compound & symmetry & system & functional & remark & result \\
\hline
HfZn3Al3 & R-3m & - & hybrid DFT (HSE06) & - & calculated band gap 0.0 eV \\
CoNi$_3$Si$_4$(110) & Pmc2$_1$ & 8.5 Å slab & BLYP & - & density of states within about 0.2 eV of the Fermi level 0.423 states/eV per atom \\
Li$_3$TiCo$_8$Si$_4$ & Pm$\bar{3}$m & - & DFT (PBEsol) & - & density 6.625 g/cm³; mean distance to the nearest neighbour 2.357 Å; lattice constant a 5.469 Å; mean distance from Ti to its 8 nearest neighbours 2.390 Å; mean distance from Li to its 8 nearest neighbours 2.361 Å \\
Y$_8$C$_4$Bi & C2/m & - & DFT (r2SCAN) & - & lattice constant a 17.55 Å; lattice constant b 3.647 Å; lattice constant c 11.97 Å \\
η2-AlCu & C2/m & Pd substituting for Cu (site 2 of 3), 1 in 15 & PET-OMat-S (machine-learned potential) & - & substitution energy -1.3 eV \\
orthorhombic Cd$_2$SnO$_4$ & - & substitutional Be on the Sn site (Be$_\text{Sn}$), 1 of 4 replaced & MACE-MPA-0 (machine-learned potential) & - & substitution energy 2.7 eV \\
TaVO$_5$ & Pnma & substitutional Ag on the vanadium site (Ag$_\text{V}$), 1 of 4 replaced & BLYP & doubtful: the run may have ended in a false, metastable or unconverged electronic or spin state & net spin moment of the cell 0.000 μB; largest spin moment on one atom 0.053 μB \\
Pt$_2$Te$_3$ & R$\bar{3}$m & substitutional Ga on the Pt site (Ga$_\text{Pt}$) (next to 6 Te), 25% Ga substitution & MS-B86bl & - & density of states within about 0.4 eV of the Fermi level 0.434 states/eV per atom \\